Calculated properties

Within r²SCAN, the (100) surface of Ni2ZnGe (Fm-3m) (ending in half a plane of Ni over ZnGe) is found to have a tensile surface stress averaged over directions of 1.3 N/m. Within r²SCAN, the (100) surface of MnCo3Ga4 (P4/mmm) (ending in half a plane of Ga over MnCo3) is found to have a tensile surface stress averaged over directions of 2.0 N/m. Within r2SCAN+rVV10, a Na1 P15(1-10) slab (P-1) (top layer half a layer of Na, then P) is found to have a tensile surface stress averaged over directions of -0.1 N/m. Within r²SCAN, the (111) surface of Y6In2O (Fm-3m) (ending in half a plane of O over Y3In) is found to have a tensile surface stress averaged over directions of 0.3 N/m.